gaseous EtPO3H2⁺, doublet, cation of: ethylphosphonic acid; ωB97X-D3(BJ); net Hirshfeld charge on the CH₃ fragment: 0.13 e; net Hirshfeld charge on the CH₂ fragment: 0.11 e; Hirshfeld atomic charge of P: 0.62 e; net Hirshfeld charge on each OH fragment: 0.09 e; stockholder (Hirshfeld) charge on the O atom that carries no H: -0.05 e; Hirshfeld spin on the CH₃ unit: 0.00
dried a-SiO₂ slab with a free OH coverage of 1.4 nm⁻² and strained Si exposed at the surface, C atom (in C6H18MoN3; bonded to 3 H and N; one of 6 alike) of reacted Mo(NMe2)4 (split into C6H18MoN3 (on O) and C2H6N (on Si)), surface concentration Γ = 0.69 nm⁻²; r2SCAN ΔSCF on r2SCAN+rVV10 geometries (remark: its lab check passed, but had no case like this; one small patch, and a learned potential made the glass; the surface is metastable, as it has a lower form; other products may be lower); C 1s binding energy (referenced to the vacuum level of the adsorbate-free surface, calibrated to one measured line): 290.51 eV